compound & system & functional & remark & result \\
\hline
3-layer MoSe$_2$ with AbA BcB CaC stacking & stacking listed bottom to top, anions in uppercase & optB86b-vdW & not checked against measurements & mean electrostatic potential at layer 2's atoms minus layer 1's (from the bottom) -41.9 mV; mean electrostatic potential at layer 3's atoms minus layer 2's (from the bottom) -59.8 mV \\
5-layer stack of WS2 in AbA CaC AbA BcB CbC stacking & stacking listed bottom to top, anions in uppercase & rev-vdW-DF2 with spin-orbit coupling & not checked against measurements & mean electrostatic potential at layer 2's atoms minus layer 1's (from the bottom) 68.0 mV; mean electrostatic potential at layer 3's atoms minus layer 2's (from the bottom) -60.1 mV; mean electrostatic potential at layer 4's atoms minus layer 3's (from the bottom) -61.0 mV; mean electrostatic potential at layer 5's atoms minus layer 4's (from the bottom) -9.1 mV \\
5-layer stack of MoS2 in AbA BaB CbC BcB CbC stacking & stacking listed bottom to top, anions in uppercase & r2SCAN+rVV10 & not checked against measurements & mean electrostatic potential at layer 2's atoms minus layer 1's (from the bottom) 8.7 mV; electron transfer upward from layer 1 to layer 2 -0.05 ×10¹² cm⁻²; mean electrostatic potential at layer 3's atoms minus layer 2's (from the bottom) 56.2 mV; electron transfer upward from layer 2 to layer 3 -1.78 ×10¹² cm⁻²; mean electrostatic potential at layer 4's atoms minus layer 3's (from the bottom) -0.5 mV; electron transfer upward from layer 3 to layer 4 0.03 ×10¹² cm⁻² \\
stack of α-In2Se3 (fourfold side down), α-In2Se3 (fourfold side down) and α-In2Se3 (fourfold side up) (bottom to top) in AbBcA BcCaB CbAaC stacking & stacking listed bottom to top, anions in uppercase & rev-vdW-DF2 & not checked against measurements; rough, as the gap is nearly or fully closed & mean electrostatic potential at layer 2's atoms minus layer 1's (from the bottom) -795.2 mV; mean electrostatic potential at layer 3's atoms minus layer 2's (from the bottom) 105.3 mV \\
stack of α-In2Se3-type Ga2Se3 (fourfold side down), α-In2Se3-type Ga2Se3 (fourfold side up) and α-In2Se3-type Ga2Se3 (fourfold side up) (bottom to top) in AbBcA BaCcB CbAaC stacking & stacking listed bottom to top, anions in uppercase & optB86b-vdW & not checked against measurements; rough, as the gap is nearly or fully closed & mean electrostatic potential at layer 2's atoms minus layer 1's (from the bottom) -1.8 mV; mean electrostatic potential at layer 3's atoms minus layer 2's (from the bottom) 894.9 mV \\
a 4-layer stack of BN in Ab Bc Ab Bc stacking & sites lettered from the bottom, anions in capitals & LDA & not checked against measurements & mean electrostatic potential at layer 2's atoms minus layer 1's (from the bottom) 157.4 mV; mean electrostatic potential at layer 3's atoms minus layer 2's (from the bottom) -136.2 mV; mean electrostatic potential at layer 4's atoms minus layer 3's (from the bottom) 126.2 mV \\
4-layer stack of H-MoTe2 in AbA BcB CbC BaB stacking & stacking listed bottom to top, anions in uppercase & optB86b-vdW & not checked against measurements & mean electrostatic potential at layer 2's atoms minus layer 1's (from the bottom) -44.2 mV; mean electrostatic potential at layer 3's atoms minus layer 2's (from the bottom) -3.6 mV; mean electrostatic potential at layer 4's atoms minus layer 3's (from the bottom) -61.9 mV \\
4-layer stack of InSe in AbbA BccB CbbC BaaB stacking & stacking listed bottom to top, anions in uppercase & LDA & not checked against measurements & mean electrostatic potential at layer 2's atoms minus layer 1's (from the bottom) 3.0 mV; mean electrostatic potential at layer 3's atoms minus layer 2's (from the bottom) 4.6 mV; mean electrostatic potential at layer 4's atoms minus layer 3's (from the bottom) -32.4 mV \\
a 4-layer stack of WSe2 in AbA CaC AbA BaB stacking & sites lettered from the bottom, anions in capitals & rev-vdW-DF2 with spin-orbit coupling & not checked against measurements & mean electrostatic potential at layer 2's atoms minus layer 1's (from the bottom) 59.8 mV; mean electrostatic potential at layer 3's atoms minus layer 2's (from the bottom) -50.8 mV; mean electrostatic potential at layer 4's atoms minus layer 3's (from the bottom) -10.6 mV \\
4-layer stack of WSi2N4 in AbBcBbA BcCaCcB CaAbAaC AbBcBbA stacking & stacking listed bottom to top, anions in uppercase & rev-vdW-DF2 & not checked against measurements & mean electrostatic potential at layer 2's atoms minus layer 1's (from the bottom) 140.7 mV; mean electrostatic potential at layer 3's atoms minus layer 2's (from the bottom) 139.9 mV; mean electrostatic potential at layer 4's atoms minus layer 3's (from the bottom) 135.7 mV \\
3-layer GaSe in γ-type (AbbA BccB CaaC) stacking & stacking listed bottom to top, anions in uppercase & optB86b-vdW & not checked against measurements & mean electrostatic potential at layer 2's atoms minus layer 1's (from the bottom) -14.2 mV; mean electrostatic potential at layer 3's atoms minus layer 2's (from the bottom) -33.5 mV \\